DFT results

[transition-state theory on rev-vdW-DF2//r2SCAN+rVV10] a-SiO2 with a surface OH coverage of 4.1 per nm², reaction O-H* + Mo(PhEt)2 → O-Mo(PhEt)(PhEt·H)* (Mo(PhEt)2 = bis(ethylbenzene)molybdenum) at a full inhibitor layer of bis(dimethylamino)dimethylsilane (bound by SiMe2(NMe2)2 + H* → SiC4H12N* + C2H7N; 2.1 per nm²), less one molecule per cell,, surface cell area 1.45 nm², p = 10 Pa (remark: not checked against measurements; a lower path may exist; a spectator ligand has slipped on or left its metal; an unconfirmed saddle; one patch of a glass that a learned potential made; the reference layer relaxed to a lower form; the slab has a lower form; with estimated vibrations): log10 of the net rate per site in s⁻¹ at 150 °C, for this reaction in the absence of competing ones = -23.9, log10 of the net rate per site in s⁻¹ at 250 °C, for this reaction in the absence of competing ones = -19.7, log10 of the net rate per site in s⁻¹ at 350 °C, for this reaction in the absence of competing ones = -17.1
[transition-state theory on optB88-vdW//r2SCAN+rVV10] Ge(100)-(2×1), with one H on each dimer atom, reaction Ge-H* + PCl3 → Ge-Cl* + PHCl2, 1.28 nm² cell, gas at 10 Pa (remark: r2SCAN+rVV10 missed its lab check on sticking probabilities): log10 of the net rate per site in s⁻¹ at 150 °C, for this reaction in the absence of competing ones = -6.7, log10 of the net rate per site in s⁻¹ at 250 °C, for this reaction in the absence of competing ones = -5.3, log10 of the net rate per site in s⁻¹ at 350 °C, for this reaction in the absence of competing ones = -4.3, log10 of the net rate per site in s⁻¹ at 450 °C, for this reaction in the absence of competing ones = -3.6
[transition-state theory on rev-vdW-DF2//r2SCAN+rVV10] Ru (0001), bare, reaction HfCl4 → HfCl3* + Cl* at a full inhibitor layer of 1-hexyne (bound by BuCCH → C6H9* + ½ H2; 6.3 per nm²), surface cell area 1.57 nm², p = 10 Pa (remark: not checked against measurements; from a constrained structure, not a true saddle; the final products' energy is unknown; the inhibitors move aside, over an unknown barrier; with estimated vibrations): log10 of the net rate per site in s⁻¹ at 150 °C, for this reaction in the absence of competing ones = -75.8, log10 of the net rate per site in s⁻¹ at 250 °C, for this reaction in the absence of competing ones = -61.4, log10 of the net rate per site in s⁻¹ at 350 °C, for this reaction in the absence of competing ones = -51.6
[transition-state theory on rev-vdW-DF2//r2SCAN+rVV10] a-HfO2 with a surface OH coverage of 6.7 per nm², reaction [C4H11O3P]* + Ru(tmm)(CO)3 → [C4H11O3P]Ru(tmm)(CO)2* + CO (Ru(tmm)(CO)3 = tricarbonyl(trimethylenemethane)ruthenium) at a full inhibitor layer of butylphosphonic acid (bound by BuPO3H2 + OH* → PC4H10O3* + H2O; 3.3 per nm²), surface cell area 1.19 nm², p = 10 Pa (remark: not checked against measurements; one patch of a glass that a learned potential made; with estimated vibrations): log10 of the net rate per site in s⁻¹ at 150 °C, for this reaction in the absence of competing ones = -23.4, log10 of the net rate per site in s⁻¹ at 250 °C, for this reaction in the absence of competing ones = -19.0, log10 of the net rate per site in s⁻¹ at 350 °C, for this reaction in the absence of competing ones = -16.0
[transition-state theory on r2SCAN+rVV10] W (110), bare, reaction Mo(PhEt)2 → C16H19Mo* + H* (by C-H scission; Mo(PhEt)2 = bis(ethylbenzene)molybdenum) at a full inhibitor layer of trimethoxy(propyl)silane (bound by Si(nPr)(OMe)3 → SiC5H13O2* + CH2O* + ½ H2; 2.0 per nm²), less one molecule per cell,, surface cell area 1.48 nm², p = 10 Pa (remark: not checked against measurements; from a constrained structure, not a true saddle; the reference layer relaxed to a lower form; with estimated vibrations): log10 of the net rate per site in s⁻¹ at 150 °C, for this reaction in the absence of competing ones = 4.2, log10 of the net rate per site in s⁻¹ at 250 °C, for this reaction in the absence of competing ones = 4.1, log10 of the net rate per site in s⁻¹ at 350 °C, for this reaction in the absence of competing ones = 4.1
[transition-state theory on HSE06-D3(BJ)//r2SCAN+rVV10] a-Si3N4 with an areal density of 4.3 per nm² for NH2 and 4.3 per nm² for NH, reaction Ru(tmm)(CO)3 → Ru(tmm)(CO)2* + CO (Ru(tmm)(CO)3 = tricarbonyl(trimethylenemethane)ruthenium) at a full inhibitor layer of HCOOH (bound by HCOOH + NH2* → CHO2* + NH3; 4.3 per nm²), less one molecule per cell,, surface cell area 1.16 nm², p = 10 Pa (remark: not checked against measurements; an unconfirmed saddle; its edge-sharing tetrahedra may be unusually reactive; one patch of a glass that a learned potential made; the separated products may be too high; the slab has a lower form; with estimated vibrations): log10 of the net rate per site in s⁻¹ at 150 °C, for this reaction in the absence of competing ones = -12.6, log10 of the net rate per site in s⁻¹ at 250 °C, for this reaction in the absence of competing ones = -10.3, log10 of the net rate per site in s⁻¹ at 350 °C, for this reaction in the absence of competing ones = -8.6
[transition-state theory on HSE06-D3(BJ)//r2SCAN+rVV10] a-Al2O3 with a surface OH coverage of 7.2 per nm², reaction O-H* + HfCp2Me2 → O-Hf(C5H5)2Me* + CH4 (HfCp2Me2 = bis(cyclopentadienyl)dimethylhafnium), surface cell area 1.11 nm², p = 10 Pa (remark: r2SCAN+rVV10 missed its lab check on sticking probabilities; includes a surface proton's move; one patch of a glass that a learned potential made; the slab has a lower form): log10 of the net rate per site in s⁻¹ at 150 °C, for this reaction in the absence of competing ones = 4.1, log10 of the net rate per site in s⁻¹ at 250 °C, for this reaction in the absence of competing ones = 4.0, log10 of the net rate per site in s⁻¹ at 350 °C, for this reaction in the absence of competing ones = 3.3, log10 of the net rate per site in s⁻¹ at 450 °C, for this reaction in the absence of competing ones = 2.5
[transition-state theory on optB88-vdW//r2SCAN+rVV10] bare TiN(100) surface, reaction RuCp2 → C10H9Ru* + H* (by C-H scission, on the surface's metal atoms; RuCp2 = bis(cyclopentadienyl)ruthenium) at a full inhibitor layer of trimethoxy(propyl)silane (bound by Si(nPr)(OMe)3 → SiC5H13O2* + CH3O*; 1.7 per nm²), surface cell area 1.78 nm², p = 10 Pa (remark: not checked against measurements; assumes that the H is carried off; no saddle was found; the products lie above the transition state; with estimated vibrations): log10 of the net rate per site in s⁻¹ at 150 °C, for this reaction in the absence of competing ones = -17.8, log10 of the net rate per site in s⁻¹ at 250 °C, for this reaction in the absence of competing ones = -14.2, log10 of the net rate per site in s⁻¹ at 350 °C, for this reaction in the absence of competing ones = -11.7
[transition-state theory on rev-vdW-DF2//r2SCAN+rVV10] Cu (111), bare, reaction CoCp2 → C10H9Co* + H* (by C-H scission; CoCp2 = bis(cyclopentadienyl)cobalt) at a full inhibitor layer of butanethiol (bound by BuSH → C4H9S* + ½ H2; 6.1 per nm²), surface cell area 1.48 nm², p = 10 Pa (remark: not checked against measurements; a structure isn't fully relaxed; a surface atom is drawn up, over an unknown barrier; from a constrained structure, not a true saddle; includes a rearrangement of the surface; the final products' energy is unknown; the inhibitors move aside, over an unknown barrier; with estimated vibrations): log10 of the net rate per site in s⁻¹ at 150 °C, for this reaction in the absence of competing ones = -44.5, log10 of the net rate per site in s⁻¹ at 250 °C, for this reaction in the absence of competing ones = -36.3, log10 of the net rate per site in s⁻¹ at 350 °C, for this reaction in the absence of competing ones = -30.6
[transition-state theory on HSE06-D3(BJ)//r2SCAN+rVV10] a-TiO2 with a surface OH coverage of 4.1 per nm², reaction MoCl5 → MoCl4* + Cl* at a full inhibitor layer of butanethiol (bound by BuSH + OH* → C4H9S* + H2O; 2.7 per nm²), less one molecule per cell,, surface cell area 1.46 nm², p = 10 Pa (remark: not checked against measurements; from a constrained structure, not a true saddle; one patch of a glass that a learned potential made; the product can fall back, so it assumes a further step that takes 1 s; the top may be a constrained point on the way into the layer; with estimated vibrations): log10 of the net rate per site in s⁻¹ at 250 °C, for this reaction in the absence of competing ones = -0.6, log10 of the net rate per site in s⁻¹ at 400 °C, for this reaction in the absence of competing ones = -0.9, log10 of the net rate per site in s⁻¹ at 550 °C, for this reaction in the absence of competing ones = -3.1